First-principles data

crystal, symmetry, functional, remark, result
CaTiAu₂Ge, I4̄m2, LDA, -, formation energy -0.55 eV per atom
InGaAlP₃, Pmm2, GFN1-xTB (tight binding), without LO-TO splitting, highest zone-center phonon frequency 402 cm⁻¹
vacancy-ordered double perovskite Cs2SnBr6, Fm-3m, PBEsol+D3(BJ)-ATM, -, volume 32.4 Å³ per atom
Pd₂AgB, R3m, PET-OMat-S (machine-learned potential), -, elastic constant C44 41.08 GPa; Poisson's ratio (Hill average) 0.378; longitudinal speed of sound in a polycrystal 4.074 km/s; transverse speed of sound in a polycrystal 1.805 km/s; elastic Debye temperature 249.1 K